Simulation summary

With RPBE//rev-vdW-DF2, we obtain for SiF2CH3 adsorbed on Si-terminated MnP-type RhSi(011) (axes b < a < c) (remark: the same calculation in rev-vdW-DF2 missed its lab check) a formation energy (against CH4(g), SiH4(g), HF(g) and H2(g)) of -2.18 eV.

Calculations on V3Co (Pm-3n) with r²SCAN + Boltzmann transport with electron-phonon scattering (remark: this method missed its lab check) yield a phonon-limited resistivity at 295 K of 21.9 μΩ cm and an electron mean free path at 295 K, as ρλ over the phonon-limited resistivity of 6.35 nm.

With RPBE, we obtain for Cl on Si's site in Ti5Si3 (P63/mcm) (remark: not checked against measurements) a formation energy relative to that of Cl's most stable site (extreme Ti-rich limit, where a native defect costs no energy) of 0.31 eV, a formation energy relative to that of Cl's most stable site (extreme Si-rich limit, where a native defect costs no energy) of 2.69 eV and a formation energy relative to that of Cl's most stable site (chemical potentials midway between their two extremes) of 1.50 eV.

With ωB97X-D3(BJ), we obtain for the gas-phase protolysis Pt(CH3)3Cp + HCl → Pt(CH3)2CpCl + CH4 a Pt-C distance (reacting bond in the first reactant) of 2.05 Å, a Pt-C Mayer bond order (reacting bond in the first reactant) of 0.94, a Hirshfeld charge on the Pt in the first reactant of 0.49 e, a H-Cl distance (reacting bond in the second reactant) of 1.28 Å and a H-Cl Mayer bond order (reacting bond in the second reactant) of 0.99.